Calculated properties

compound; space group; system; functional; elastic shear modulus [GPa]; tensile modulus [GPa]
EuSiN2; P21/c; -; PBE; 33; 88
tetragonal Pd3CrS4; P42/m; -; r2SCAN; 29; 80
tetragonal Mg2TiPt3; P4/mmm; -; r2SCAN; 69.4; 180
spinel Lu2MgSe4; -; -; r2SCAN+rVV10; 22; 60
rhombohedral KZn4P3; R-3m; -; r2SCAN; 36; 89
CaAl2Si2-type BaMg2As2; -; -; r2SCAN; 37; 88
orthorhombic calcium magnesium silicide; Pnma; -; r2SCAN; 44; 104
MoO3; P31m; -; r2SCAN+rVV10; 41; 109
hexagonal Th7Rh3; P63mc; -; r2SCAN; 26; 69
Tl2Pt3S4; C2/m; -; r2SCAN+rVV10; 11.1; 30.6
orthorhombic V2B3; Cmcm; -; PBE; 239.6; 560
schafarzikite-type zinc antimonite; -; no spin; r2SCAN+U; 18.2; 49.2
LuNiC2; P4/nmm; -; r2SCAN; 102; 261
cubic europium monoxide; Fm-3m; -; r2SCAN; 65.6; 163
orthorhombic cadmium metavanadate; Cmce; -; r2SCAN+rVV10; 30.3; 73.4
CeGeO4; I41/a; -; r2SCAN+U; 67; 179